Computed values

atomic Si on the ferromagnetic Ni(100) surface, 1.8 Si atoms/nm², most stable site
functional: rev-vdW-DF2
signed vertical distance of Si above the clean slab's top atoms: 1.37 angstrom
d$_{min}$(Si–Ni): 2.23 angstrom
net Bader charge of Si: 0.54 e
change in slab magnetic moment: -1.5 Bohr magnetons